We ran r²SCAN on Pt2Ag [P-3m1, #164] and found that its heat of formation is -0.02 eV atom⁻¹.

We ran HSE on CoAlF5 [Immm, #71] and found that its heat of formation is -3.18 eV atom⁻¹.

When BaCd2O3 [Pmmn, #59] is calculated with r2SCAN+rVV10, the heat of formation is -1.83 eV atom⁻¹.

When Ca2Ni3P4 [P-4m2] is calculated with r²SCAN, the heat of formation is -0.91 eV atom⁻¹.